r2SCAN with half a core hole gives an O atom (neighbours Ga at 1.83 Å (which has 4 O), Zn at 1.94 Å (5 O), Zn at 2.05 Å (6 O), In at 2.61 Å (6 O)) in InGaZnO4 with an amorphous structure (quenched, defect-free, sample ID 7, 1 eV broadening applied, energy calibrant: measured ZnO peak) (remark: not checked against measurements; a learned potential made the glass) an absolute height of the 1st of 3 peaks in the oxygen K-edge absorption spectrum of 0.87 Mb, an O K-edge XAS intensity at the top of peak 2 of 3 (as a cross section) of 1.04 Mb and an oxygen K-edge X-ray absorption cross section at peak 3 of 3 of 0.44 Mb.